According to LDA against the same structure relaxed again, α-TiO (space group C2/m) (compare: structure) has a LDA energy relative to the lower-energy structure reported for its trial of 70 meV per atom.

At the LDA against the same structure relaxed again level, CaMn2O4 (space group Fdd2) (compare: structure) shows a LDA energy relative to the lower-energy structure reported for its trial of 52 meV per atom.

According to LDA against the same structure relaxed again, hexagonal Ca3MnN3 (space group P63/m, no. 176) (compare: structure) has a LDA energy relative to the lower-energy structure reported for its trial of 22 meV per atom.

According to LDA against the same structure relaxed again, Fe2P-type Pt2Ge (compare: structure) has a LDA energy relative to the lower-energy structure reported for its trial of 34 meV per atom.